BaLa2Mn4As4O2 (space group I4/mmm) by hybrid DFT (HSE06) → calculated minimum vertical gap between the valence and conduction bands 1.39 eV
rubidium disilicate (Rb₂Si₂O₅) (space group C2/c, No. 15) by hybrid DFT (HSE06) → calculated minimum vertical gap between the valence and conduction bands 6.42 eV, calculated E_gap with SO coupling 6.42 eV
Ba2CuBi (space group Fm-3m) by hybrid DFT (HSE06) → calculated minimum vertical gap between the valence and conduction bands 0.91 eV
NaS₂Sc (space group R-3m, No. 166) by hybrid DFT (HSE06) → calculated minimum vertical gap between the valence and conduction bands 3.68 eV